## CaMg2Ge2 [I4/mmm]
r2SCAN results
volume: 22.1 Å³/atom

## K2HfSe3 [R-3]
r2SCAN+rVV10 results
volume: 28.0 Å³/atom

## KMgP [P4/nmm]
HSE06 results
volume: 24.9 Å³/atom

## BaCuSi2As3 [P-62m]
r2SCAN results
volume: 25.7 Å³/atom